amorphous SiO2 with 2.1 OSiMe3 and 2.1 OH per nm², recoil ejection of CH3 from the surface, entire CH3 fragment knocked perpendicularly away from the surface, initially held by 1 C–Si bond with its C atom 0.92 Å lower than the highest atom, lateral cell area 1.45 nm², 0 K / PBEsol on r2SCAN geometries (remark: not checked against measurements; a learned potential made the glass) / energy required to fully detach neutral CH3 without re-optimisation of either fragment: 4.60 eV
low-density non-crystalline InGaZnO4 (mass density 4.75 g/cm³), Ga atom (bonded to 4 O at 1.82 to 1.87 Å), quenched sample no. 4, free of defects / HSE06 on r2SCAN geometries (remark: such values missed their lab check; a learned potential made the glass) / NQCC C_Q for Ga-71: 10.6 MHz